DFT (r2SCAN) predicts that a neutral Pt-on-Rh antisite (PtRh) in orthorhombic SnPdPtRh in Pmmm (32-atom simulation cell) has a D(E) averaged from about 0.4 eV below to about 0.4 eV above E<sub>F</sub> of 0.708 states/eV per atom.